* LaBi2O4Cl [P4/mmm], +1% biaxial strain in the (001) plane: r2SCAN+rVV10 onset energy of strong light absorption (abs. coeff. 10/μm) 3.658 eV, optical reflectivity at a wavelength of 589 nm 18.24 %, refractive index at 589 nm 2.489, imaginary part of the refractive index at 589 nm 0.065, refractive index at 193 nm 2.494, imaginary part of the refractive index at 193 nm 1.807
* triclinic Cu2ZnSiTe4 [No. 1]: PBE0 onset energy of strong light absorption (abs. coeff. 10/μm) 2.372 eV, optical reflectivity at a wavelength of 589 nm 30.67 %, refractive index at 589 nm 3.471, imaginary part of the refractive index at 589 nm 0.190, refractive index at 193 nm 2.359, imaginary part of the refractive index at 193 nm 2.154
* tetragonal GeZrO3 [No. 99]: sX-LDA onset energy of strong light absorption (abs. coeff. 10/μm) 4.353 eV, optical reflectivity at a wavelength of 589 nm 16.03 %, refractive index at 589 nm 2.336, imaginary part of the refractive index at 589 nm 0.000, refractive index at 193 nm 2.846, imaginary part of the refractive index at 193 nm 1.102
* MgAl2GeO6 [R-3]: DFT-HSE06 onset energy of strong light absorption (abs. coeff. 10/μm) 7.177 eV, optical reflectivity at a wavelength of 589 nm 6.318 %, refractive index at 589 nm 1.671, imaginary part of the refractive index at 589 nm 0.000, refractive index at 193 nm 1.865, imaginary part of the refractive index at 193 nm 0.000
* tetragonal YAlO2S [No. 99], (001) plane strained biaxially by -3.6%: DFT-PBEsol onset energy of strong light absorption (abs. coeff. 10/μm) 4.165 eV, optical reflectivity at a wavelength of 589 nm 16.20 %, refractive index at 589 nm 2.347, imaginary part of the refractive index at 589 nm 0.000, refractive index at 193 nm 2.518, imaginary part of the refractive index at 193 nm 1.257
* Mg2PN3 [Cmc21]: DFT-r2SCAN onset energy of strong light absorption (abs. coeff. 10/μm) 5.674 eV, optical reflectivity at a wavelength of 589 nm 11.51 %, refractive index at 589 nm 2.027, imaginary part of the refractive index at 589 nm 0.000, refractive index at 193 nm 2.698, imaginary part of the refractive index at 193 nm 0.497
* monoclinic La7YO12 [No. 6]: DFT-HSE06 onset energy of strong light absorption (abs. coeff. 10/μm) 5.379 eV, optical reflectivity at a wavelength of 589 nm 12.87 %, refractive index at 589 nm 2.119, imaginary part of the refractive index at 589 nm 0.000, refractive index at 193 nm 2.807, imaginary part of the refractive index at 193 nm 0.551
* orthorhombic Mg3OSe2 [No. 71]: DD-RSH-CAM onset energy of strong light absorption (abs. coeff. 10/μm) 4.760 eV, optical reflectivity at a wavelength of 589 nm 15.77 %, refractive index at 589 nm 2.317, imaginary part of the refractive index at 589 nm 0.000, refractive index at 193 nm 3.321, imaginary part of the refractive index at 193 nm 1.340